Ge2Si (space group P3m1) by r2SCAN meta-GGA → V/N 22 Å³/atom